We ran r²SCAN on ZrFeSi (space group Pnma) and found that its density is 6.29 g/cm³, its energy above competing phases is -41 meV/atom, its cohesive energy is 5.71 eV/atom and its states at Fermi level is 0.25 per eV per atom.

When Ge(CO3)2 (space group #205) is calculated with r²SCAN, the density is 3.44 g/cm³ and the cohesive energy is 5.44 eV/atom.

We ran r²SCAN on chalcopyrite AgAlS2 (space group #122) and found that its density is 3.90 g/cm³, its energy above competing phases is -80 meV/atom and its cohesive energy is 4.00 eV/atom. In experiments on AgAlS2 (I-42d), the density is 3.94 g/cm³ (chalcopyrite).

When PtAl5 (space group I4/mcm) is calculated with r²SCAN, the density is 5.44 g/cm³, the energy above competing phases is 36 meV/atom, the cohesive energy is 4.39 eV/atom and the states at Fermi level is 0.17 per eV per atom.